DFT results

JDF-L1 (Na2TiSi4O11·2H2O) by r2SCAN → EFG tensor eigenvalue V_zz for Na 0.74 ×10²¹ V/m², electric field gradient asymmetry η at the sodium nucleus 0.11, size of the Na NMR quadrupolar coupling C_Q 1.86 MHz, frequency of the uppermost Na NQR line 0.933 MHz, EFG tensor eigenvalue V_zz for Ti 2.52 ×10²¹ V/m², electric field gradient asymmetry η at the titanium nucleus 0.00
CaVRh2 [P4/mmm, tetragonal] by r2SCAN → EFG tensor eigenvalue V_zz for Ca -4.48 ×10²¹ V/m², electric field gradient asymmetry η at the calcium nucleus 0.00, size of the Ca NMR quadrupolar coupling C_Q 4.42 MHz, frequency of the uppermost Ca NQR line 0.948 MHz, EFG tensor eigenvalue V_zz for V -0.84 ×10²¹ V/m², electric field gradient asymmetry η at the vanadium nucleus 0.00
Li3SrVN3 [R-3] by r2SCAN → EFG tensor eigenvalue V_zz for Li -0.147 ×10²¹ V/m², electric field gradient asymmetry η at the lithium nucleus 0.64, size of the Li NMR quadrupolar coupling C_Q 0.142 MHz, frequency of the uppermost Li NQR line 0.076 MHz, EFG tensor eigenvalue V_zz for Sr -5.38 ×10²¹ V/m², electric field gradient asymmetry η at the strontium nucleus 0.00
RuAl8 [I4/mmm] by r2SCAN → EFG tensor eigenvalue V_zz for Ru 2.07 ×10²¹ V/m², electric field gradient asymmetry η at the ruthenium nucleus 0.00, size of the Ru NMR quadrupolar coupling C_Q 23.0 MHz, frequency of the uppermost Ru NQR line 6.90 MHz
Sr8Au2Sn [C2/m, monoclinic] by r2SCAN → EFG tensor eigenvalue V_zz for Sn 9.95 ×10²¹ V/m², electric field gradient asymmetry η at the tin nucleus 0.79
VFeRu3 [P-1, triclinic] by r2SCAN → EFG tensor eigenvalue V_zz for V 1.91 ×10²¹ V/m², electric field gradient asymmetry η at the vanadium nucleus 0.23, size of the V NMR quadrupolar coupling C_Q 2.40 MHz, frequency of the uppermost V NQR line 0.512 MHz, EFG tensor eigenvalue V_zz for Fe -1.67 ×10²¹ V/m², electric field gradient asymmetry η at the iron nucleus 0.85
thallium arsenic selenide (Tl3AsSe3) [R3m, rhombohedral] by r2SCAN+rVV10 → EFG tensor eigenvalue V_zz for Se 31.1 ×10²¹ V/m², electric field gradient asymmetry η at the selenium nucleus 0.10
YB [R-3m, rhombohedral] by r2SCAN+rVV10 → EFG tensor eigenvalue V_zz for Y -4.78 ×10²¹ V/m², electric field gradient asymmetry η at the yttrium nucleus 0.00, EFG tensor eigenvalue V_zz for B 0.03 ×10²¹ V/m²
sodium iron double tungstate (NaFeW2O8) [P2/c, monoclinic] by r2SCAN+U → EFG tensor eigenvalue V_zz for W 19.1 ×10²¹ V/m², electric field gradient asymmetry η at the tungsten nucleus 0.69
Fr2YbAgBr6 [Fm-3m, cubic] by r2SCAN+rVV10 → EFG tensor eigenvalue V_zz for Br 16.8 ×10²¹ V/m², electric field gradient asymmetry η at the bromine nucleus 0.04, size of the Br NMR quadrupolar coupling C_Q 125 MHz, frequency of the uppermost Br NQR line 62.7 MHz
SrYMg2Au4 [R-3m, rhombohedral] by r2SCAN → EFG tensor eigenvalue V_zz for Sr -3.31 ×10²¹ V/m², electric field gradient asymmetry η at the strontium nucleus 0.00, size of the Sr NMR quadrupolar coupling C_Q 24.4 MHz, frequency of the uppermost Sr NQR line 4.06 MHz, EFG tensor eigenvalue V_zz for Y -3.74 ×10²¹ V/m², electric field gradient asymmetry η at the yttrium nucleus 0.00
LiGaOS [Pmc2_1, orthorhombic] by r2SCAN → EFG tensor eigenvalue V_zz for S -9.45 ×10²¹ V/m², electric field gradient asymmetry η at the sulfur nucleus 0.56, size of the S NMR quadrupolar coupling C_Q 15.9 MHz, frequency of the uppermost S NQR line 8.33 MHz
Ca11Pd4In9 [Cmmm, orthorhombic] by r2SCAN → EFG tensor eigenvalue V_zz for Pd 11.9 ×10²¹ V/m², electric field gradient asymmetry η at the palladium nucleus 0.32, size of the Pd NMR quadrupolar coupling C_Q 189 MHz, frequency of the uppermost Pd NQR line 55.8 MHz
Zr4Ir3Pd [Pm, monoclinic] by r2SCAN → EFG tensor eigenvalue V_zz for Pd -4.48 ×10²¹ V/m², electric field gradient asymmetry η at the palladium nucleus 0.58, size of the Pd NMR quadrupolar coupling C_Q 71.5 MHz, frequency of the uppermost Pd NQR line 20.3 MHz
BeCdSn2As4 [I-4, tetragonal] by r2SCAN+rVV10 → EFG tensor eigenvalue V_zz for Be 0.015 ×10²¹ V/m², electric field gradient asymmetry η at the beryllium nucleus 0.00, size of the Be NMR quadrupolar coupling C_Q 0.020 MHz, frequency of the uppermost Be NQR line 0.010 MHz, EFG tensor eigenvalue V_zz for Cd -2.11 ×10²¹ V/m², electric field gradient asymmetry η at the cadmium nucleus 0.00
Ti3Zn2Ga2 [Cmmm, orthorhombic] by r2SCAN → EFG tensor eigenvalue V_zz for Zn 3.97 ×10²¹ V/m², electric field gradient asymmetry η at the zinc nucleus 0.77, size of the Zn NMR quadrupolar coupling C_Q 11.7 MHz, frequency of the uppermost Zn NQR line 3.22 MHz, EFG tensor eigenvalue V_zz for Ga -7.62 ×10²¹ V/m², electric field gradient asymmetry η at the gallium nucleus 0.35
Sc2Pt2Al3Si [Cm, monoclinic] by r2SCAN → EFG tensor eigenvalue V_zz for Si 1.28 ×10²¹ V/m², electric field gradient asymmetry η at the silicon nucleus 0.56
ZrRuGa [P-62m, hexagonal] by r2SCAN → EFG tensor eigenvalue V_zz for Zr 2.36 ×10²¹ V/m², electric field gradient asymmetry η at the zirconium nucleus 0.29, size of the Zr NMR quadrupolar coupling C_Q 10.0 MHz, frequency of the uppermost Zr NQR line 2.96 MHz, EFG tensor eigenvalue V_zz for Ga 4.40 ×10²¹ V/m², electric field gradient asymmetry η at the gallium nucleus 0.50
Ba2PdCuAl6 [R-3m, rhombohedral] by r2SCAN → EFG tensor eigenvalue V_zz for Al -2.61 ×10²¹ V/m², electric field gradient asymmetry η at the aluminum nucleus 0.53, size of the Al NMR quadrupolar coupling C_Q 9.25 MHz, frequency of the uppermost Al NQR line 2.64 MHz
GdYO3 [Pnma, orthorhombic] by r2SCAN → EFG tensor eigenvalue V_zz for Gd -23.0 ×10²¹ V/m², electric field gradient asymmetry η at the gadolinium nucleus 0.81, size of the Gd NMR quadrupolar coupling C_Q 707 MHz, frequency of the uppermost Gd NQR line 391 MHz, EFG tensor eigenvalue V_zz for Y 7.37 ×10²¹ V/m², electric field gradient asymmetry η at the yttrium nucleus 0.54
Mg8Ag2In [Imm2, orthorhombic] by r2SCAN → EFG tensor eigenvalue V_zz for Ag 2.66 ×10²¹ V/m², electric field gradient asymmetry η at the silver nucleus 0.43, EFG tensor eigenvalue V_zz for In -3.07 ×10²¹ V/m², electric field gradient asymmetry η at the indium nucleus 0.05, size of the In NMR quadrupolar coupling C_Q 57.2 MHz, frequency of the uppermost In NQR line 9.54 MHz
Ni2IrInB [P4/mmm] by r2SCAN → EFG tensor eigenvalue V_zz for Ni -2.61 ×10²¹ V/m², electric field gradient asymmetry η at the nickel nucleus 0.36, size of the Ni NMR quadrupolar coupling C_Q 10.2 MHz, frequency of the uppermost Ni NQR line 5.21 MHz, EFG tensor eigenvalue V_zz for In 8.75 ×10²¹ V/m², electric field gradient asymmetry η at the indium nucleus 0.00
CsCeAgSe3 [P21/m] by r2SCAN+rVV10 → EFG tensor eigenvalue V_zz for Cs -4.55 ×10²¹ V/m², electric field gradient asymmetry η at the cesium nucleus 0.77, size of the Cs NMR quadrupolar coupling C_Q 0.377 MHz, frequency of the uppermost Cs NQR line 0.076 MHz, EFG tensor eigenvalue V_zz for Ag 1.13 ×10²¹ V/m², electric field gradient asymmetry η at the silver nucleus 0.99
Hf2VPd4As4 [Pm, monoclinic] by r2SCAN → EFG tensor eigenvalue V_zz for V 0.76 ×10²¹ V/m², electric field gradient asymmetry η at the vanadium nucleus 0.84, size of the V NMR quadrupolar coupling C_Q 0.954 MHz, frequency of the uppermost V NQR line 0.189 MHz
YIn3Se4 [R-3m, rhombohedral] by r2SCAN+rVV10 → EFG tensor eigenvalue V_zz for Y 0.172 ×10²¹ V/m², electric field gradient asymmetry η at the yttrium nucleus 0.00
MnPt7Sb2 [I4/mmm, tetragonal] by r2SCAN → EFG tensor eigenvalue V_zz for Mn -0.42 ×10²¹ V/m², electric field gradient asymmetry η at the manganese nucleus 0.00, size of the Mn NMR quadrupolar coupling C_Q 3.37 MHz, frequency of the uppermost Mn NQR line 1.01 MHz, EFG tensor eigenvalue V_zz for Sb -4.22 ×10²¹ V/m², electric field gradient asymmetry η at the antimony nucleus 0.00
HfTa2Si [Cmcm, orthorhombic] by r2SCAN → EFG tensor eigenvalue V_zz for Hf -9.63 ×10²¹ V/m², electric field gradient asymmetry η at the hafnium nucleus 0.03, size of the Hf NMR quadrupolar coupling C_Q 785 MHz, frequency of the uppermost Hf NQR line 168 MHz, EFG tensor eigenvalue V_zz for Ta 15.7 ×10²¹ V/m², electric field gradient asymmetry η at the tantalum nucleus 0.67
CsHgRhF6 [P312] by r2SCAN → EFG tensor eigenvalue V_zz for Cs -8.55 ×10²¹ V/m², electric field gradient asymmetry η at the cesium nucleus 0.00, size of the Cs NMR quadrupolar coupling C_Q 0.709 MHz, frequency of the uppermost Cs NQR line 0.152 MHz, EFG tensor eigenvalue V_zz for Rh -1.73 ×10²¹ V/m², electric field gradient asymmetry η at the rhodium nucleus 0.00
CsGeTaSe5 [P-1, triclinic] by r2SCAN+rVV10 → EFG tensor eigenvalue V_zz for Cs 5.08 ×10²¹ V/m², electric field gradient asymmetry η at the cesium nucleus 0.53, size of the Cs NMR quadrupolar coupling C_Q 0.422 MHz, frequency of the uppermost Cs NQR line 0.088 MHz, EFG tensor eigenvalue V_zz for Ge 4.36 ×10²¹ V/m², electric field gradient asymmetry η at the germanium nucleus 0.67
YMg5 [P-62m, hexagonal] by r2SCAN → EFG tensor eigenvalue V_zz for Y 0.42 ×10²¹ V/m², electric field gradient asymmetry η at the yttrium nucleus 0.00
MoCr4Ru [F-43m, cubic] by r2SCAN → EFG tensor eigenvalue V_zz for Mo 0.00 ×10²¹ V/m², EFG tensor eigenvalue V_zz for Cr -1.52 ×10²¹ V/m², electric field gradient asymmetry η at the chromium nucleus 0.00, size of the Cr NMR quadrupolar coupling C_Q 5.52 MHz, frequency of the uppermost Cr NQR line 2.76 MHz, EFG tensor eigenvalue V_zz for Ru 0.00 ×10²¹ V/m²
Cu2Mn3Sn(PO4)6 [P1] by r2SCAN+U → EFG tensor eigenvalue V_zz for Sn -8.66 ×10²¹ V/m², electric field gradient asymmetry η at the tin nucleus 0.47